V2SiO7 (Pa-3), interstitial N
functional: r²SCAN
net spin moment change of the simulation cell after inserting one nitrogen atom: 1 μB

Sr3Al5 (P63/mmc, No. 194), nitrogen interstitial defect (N_i)
functional: r²SCAN
net spin moment change of the simulation cell after inserting one nitrogen atom: 0.00 μB

Ba2Fe6O11 (Pnnm), interstitial N
functional: r2SCAN+U
net spin moment change of the simulation cell after inserting one nitrogen atom: 1 μB